Compound	Space group	Method	Result
cubic HfYbF6	No. 225	DFT (r2SCAN)	net magnetic moment μ 0.00 Bohr magnetons per atom
trigonal ZnPbTeO6	No. 149	DFT (r2SCAN)	crystallographic density Dx 7.49 g/cc; E_hull (compound itself excluded from the hull) 114 meV/atom; cohesive energy 3.70 eV/atom